## Ti2GaN (P6_3/mmc), spin-orbit: if heavy
r2SCAN with the coupling to phonons results
Sommerfeld coefficient γ in r2SCAN, with any correction for spin-orbit coupling: 5.03 mJ/(mol K²)